| formula | space group | functional | remark | magnetic moment [μB per atom] |
|---|---|---|---|---|
| monoclinic Li<sub>2</sub>Sn(OH)<sub>6</sub> | P2<sub>1</sub>/c, No. 14 | r²SCAN | - | 0.0 |
| Ni6AlSn | P4/mmm | r²SCAN | the magnetic order is undecided | 0.0 |